{"formula": "tetragonal HfTaB2", "sg": "P4/mmm", "case": "N-on-B substitution (next to 4 Hf and 2 Ta), sublattice concentration 1/16", "xc": "PET-MAD-S 1.6 (machine-learned potential)", "substitution energy [eV]": -3.01}
{"formula": "cubic cobalt gallate", "sg": "Fd-3m", "xc": "PBEsol", "largest spin moment on one atom [μB]": 2.445}